We ran PBEsol ΔSCF on r2SCAN+rVV10 geometries on a V atom (in Cl2H2NV; bonded to N and 2 Cl, and to O of the surface) of the adsorbed product of the step O-VCl3* + NH3 → O-VCl2(NH2)* + HCl (earlier: VCl4 binds at O-H and loses Cl as HCl) on silanol-terminated SiO₂ (α-cristobalite, (101) face) with 4.9 single ≡Si–OH sites per nm² (0.61 nm⁻² coverage) (remark: not checked against measurements; the product may have lower forms; less sure, as electrons probably drifted into a level that the hole pulls down; about the mean of a spin-split line; less sure for a transition metal in a compound) and found that its ΔE_b(V 2p3/2) relative to the V site with bonds to O and 3 Cl in an isolated VOCl₃ molecule is -2.20 eV.